Simulation summary

r2SCAN+rVV10 predicts that C10H11NOS in P-1 has a Bader partial charge averaged over C sites of 0.17 e, a Bader partial charge averaged over H sites of 0.06 e, a Bader partial charge averaged over O sites of -1.26 e, a Bader partial charge averaged over N sites of -1.27 e and a Bader partial charge averaged over S sites of 0.23 e.